DFT results

With r2SCAN, we obtain for AgCo₂Te₄ [Fd-3m, No. 227] a CIELAB lightness of 72, an a* (CIELAB colour) of 2, a CIELAB yellow-blue coordinate b* of 1 and a CIELAB chroma C* of 2.

Calculations on Mg₄TaRh₅ [P4/mmm, No. 123] with r2SCAN yield a CIELAB lightness of 77, an a* (CIELAB colour) of -1, a CIELAB yellow-blue coordinate b* of 4 and a CIELAB chroma C* of 4.

Calculations on Ba₂Sc₂Bi₂S [I4/mmm, No. 139] with r2SCAN+rVV10 yield a CIELAB lightness of 66, an a* (CIELAB colour) of 1, a CIELAB yellow-blue coordinate b* of 0.00 and a CIELAB chroma C* of 1.

Calculations on Co₂NiSb₆ [P-31m, No. 162] with r2SCAN yield a CIELAB lightness of 83, an a* (CIELAB colour) of 1, a CIELAB yellow-blue coordinate b* of -1 and a CIELAB chroma C* of 1.

With r2SCAN, we obtain for LaRh₂GaAs [P4/nmm, No. 129] a CIELAB lightness of 73, an a* (CIELAB colour) of 1, a CIELAB yellow-blue coordinate b* of -2 and a CIELAB chroma C* of 2.

With r2SCAN, we obtain for BaAlSn₃ [I4mm, No. 107] a CIELAB lightness of 81, an a* (CIELAB colour) of 0.00, a CIELAB yellow-blue coordinate b* of -4 and a CIELAB chroma C* of 4.

Calculations on ZrPS [Immm] with r2SCAN yield a CIELAB lightness of 68, an a* (CIELAB colour) of -1, a CIELAB yellow-blue coordinate b* of -6 and a CIELAB chroma C* of 6.

With r2SCAN, we obtain for Y₂Ag₂Ge₃ [Cmcm, No. 63] a CIELAB lightness of 76, an a* (CIELAB colour) of 3, a CIELAB yellow-blue coordinate b* of -1 and a CIELAB chroma C* of 3.